Simulation summary

formula; symmetry; system; theory; result
FeLaSi₃; I4mm, No. 107; -; anisotropic Eliashberg theory in r2SCAN; anisotropic Eliashberg Tc with the r2SCAN functional (incl. SOC correction, if any) 0.2 K
Li₄NbO₁₂Ta₃(101̄1) surface; R3, No. 146; -; r2SCAN; surface energy γ 1.28 J/m^2
AlB₂InO₆; R3̄, No. 148; -; r2SCAN; "ρ 4.72 g/cc; formation energy with respect to competing phases -7 meV/atom; E_coh 6.17 eV/atom"
LiSb₂Th(114) surface; I4/mmm, No. 139; -; r2SCAN+rVV10; electron work function 3.73 eV
F₄TbTl(112̄0) surface; P3m1, No. 156; -; r2SCAN; surface energy γ 0.42 J/m^2
Ti4SiAs3; P-6m2; (10-10) surface; r2SCAN; surface energy γ 1.17 J/m^2
SrYHf2N4; Imma; -; r2SCAN; magnetic moment 0.00 μB per atom
HgMo₃S₆; P6₃22, No. 182; temperature: 900, bands: hse06, carriers: holes, doping: 19; phonons at Γ and the response to a field (r2SCAN+rVV10); "ε_static as supplied to AMSET 9.3; effective polar optical phonon energy 13 meV"
ScMgB4; Immm; -; r2SCAN; volume per atom 9.8 A^3/atom
Au₃Hg; P3̄m1, No. 164; -; r2SCAN; "ρ 17.67 g/cc; formation energy with respect to competing phases 74 meV/atom; E_coh 2.59 eV/atom; density of states at the Fermi level 0.25 per eV per atom"
ZrBeB; P-6m2; -; r2SCAN; computed energy band gap 0.00 eV
Cs2MgCl4; Pnma; -; DD-r2SCANH with spin-orbit coupling; smallest vertical gap relative to the band gap Eg, both from DD-r2SCANH 0.00 eV